HSE06 run on an O vacancy with 2 N in place of 2 O beside it near the interface of amorphous HfO2 on amorphous In2O3, 1.0 Å into the amorphous HfO2 from interface 1 (remark: one site in one model; one charge is only metastable; involves a charge at which two N have bonded as N2 or its anion; the defect moves or rebonds away from this site; an unsure charge correction; its depth differs with its charge; this method missed its lab check) finished: transition level above valence band of amorphous In2O3 (+6/+5) = 2.21 eV